DFT-r2SCAN predicts that a Zn atom (bonded to 4 O and 1 H; to 4 O without the defect; 2.01 Å from the defect) at interstitial H (charge -1; as H on metal; nearest metals Ga at 1.6 Å, Zn at 2.0 Å, Ga at 2.8 Å, In at 3.0 Å and Ga at 3.3 Å) in InGaZnO₄ in the amorphous phase (remark: not checked against measurements; a learned potential made the glass; usually not the lowest form at this charge; includes a lasting rearrangement of the glass; without the cell's charged background, about 0.2 eV higher per unit of positive charge; with the core hole its sign may differ) has an initial-state chemical shift of the Zn 1s binding energy from its mean in the defect-free film of 0.26 eV and an initial-state Zn 1s core-level binding energy shift relative to the same atom in the defect-free structure of 0.06 eV.